formula & system & functional & remark & interfacial N–Ru contact density (N in the film, Ru in the electrode) [per nm²] & shortest N(film)–Ru(electrode) distance [Å] & average N(film)–Ru(electrode) contact distance [Å] & interfacial Al–Ru contact density (Al in the film, Ru in the electrode) [per nm²] & shortest Al(film)–Ru(electrode) distance [Å] & average Al(film)–Ru(electrode) contact distance [Å] \\
\hline
wurtzite Al₀.₆₇Sc₀.₃₃N(0001) capacitor with Ru(0001) electrodes under short-circuit boundary conditions & 8 cation planes thick, ordered alloy with zigzag chains of the rarer cation, hcp Ru strained to fit the film, abrupt single-domain model, with 2/3 N added for each outermost cation at its top interface, polarized toward the top interface, at the interface that the polarization points away from & r2SCAN+rVV10 & not checked against measurements & 16.9 & 2.06 & 2.29 & 13.3 & 2.69 & 2.91 \\